First-principles data

* bare W(110) versus amorphous Si3N4 with 4.3 NH2 and 4.3 NH per nm², initial uptake of tricarbonyl(cycloheptatriene)molybdenum after the inhibitor acetylacetone (enol) (100 Pa; a full layer wherever it stays), precursor at 10 Pa: transition-state theory on optB88-vdW//r2SCAN+rVV10 (no better than guessing on published processes) (remark: r2SCAN+rVV10 missed its lab check on sticking probabilities; first steps on ideal surfaces, not a film's selectivity; one patch of a glass that a learned potential made; the slab has a lower form; this approach missed its lab check on selectivity; uptake on W(110) is rough) log10[uptake rate on W(110) / uptake rate on Si3N4] at 150 °C -12.0, log10[uptake rate on W(110) / uptake rate on Si3N4] at 250 °C -10.5, log10[uptake rate on W(110) / uptake rate on Si3N4] at 350 °C -9.4